Calculated properties

[RPBE on rescaled r2SCAN geometries] TaN [P-6m2], cleavage through a sheet of Cr on Ta sites in the (10-10) plane, WC-type structure, 2.95 Cr per nm² or 1 per 4 primitive cells of the plane, neutral cell, cut between atomic planes 1.70 Å apart, with N outermost on one side and Ta on the other (remark: not checked against measurements; may be of another magnetic state; the clean faces are a reconstruction, which may need heat to form): E_seg per Cr atom (bulk → relaxed cleavage surface, negative values weaken cohesion) = -0.17 eV, change in relaxed work of separation ΔW_sep/W_sep,0 relative to the pure crystal = -2.7 %, relaxed cleavage energy (sum over both faces) = 2.84 J/m2